DFT results

Calculations on N on O's site next to P on Si's site in alpha-quartz SiO2 (P3221) (charge -1, spin 1/2, about C1 symmetry, nucleus: P with 1 N at 1.56 Å and 3 O at 1.65 to 1.79 Å, part of the defect and with the most spin) with PBEsol on HSE06 geometries (remark: this charge is never the stable one; the isotropic part lacks core polarization; in a test radical the isotropic part was over 25% off the all-electron value) yield an isotropic ³¹P hyperfine coupling constant of 2628 MHz and a b(³¹P) (A∥ = a + 2b) of 119 MHz.

With PBEsol on HSE06 geometries, we obtain for a missing Ga atom (v_Ga) in GaP (charge 0, spin 3/2, about Td symmetry, nucleus: P with 3 Ga at 2.36 Å, with the most spin, mean of 4 alike) (remark: the isotropic part lacks core polarization; in a test radical the isotropic part was over 25% off the all-electron value) an isotropic ³¹P hyperfine coupling constant of 128 MHz and a b(³¹P) (A∥ = a + 2b) of 45.1 MHz.

Calculations on a vacancy of P in zinc-blende InP (F-43m) (charge +2, spin 1/2, about C3v symmetry, nucleus: P with 4 In at 2.51 to 2.59 Å, 5.05 Å from the atom with the most spin, mean of 3 alike) with HSE06 (remark: this charge is never the stable one; the isotropic part lacks core polarization) yield an isotropic ³¹P hyperfine coupling constant of 3.65 MHz and a b(³¹P) (A∥ = a + 2b) of 5.27 MHz.

With r2SCAN on HSE06 geometries, we obtain for an O-on-N substitution adjacent to a P-on-Si substitution (O_N–P_Si) in beta-Si₃N₄ (P6₃/m, no. 176) (charge -1, spin 1/2, on the N site with 3 Si at a mean 1.73 Å, about C1 symmetry, nucleus: P with 2 N at 1.74 to 1.76 Å, part of the defect and with the most spin) (remark: this charge is never the stable one; the isotropic part lacks core polarization) an isotropic ³¹P hyperfine coupling constant of 441 MHz and a b(³¹P) (A∥ = a + 2b) of 258 MHz.

With r2SCAN on HSE06 geometries, we obtain for a P-on-C substitution adjacent to a missing C atom (P_C–v_C) in 4H-SiC (4H polytype, charge 0, spin 1/2, on the hexagonal site of C and the quasi-cubic site of C, about Cs symmetry, nucleus: P with 4 Si at 2.14 to 2.26 Å, part of the defect, 3.4 Å from the atom with the most spin) (remark: this charge is never the stable one; the isotropic part lacks core polarization) an isotropic ³¹P hyperfine coupling constant of -17.0 MHz and a b(³¹P) (A∥ = a + 2b) of -0.99 MHz.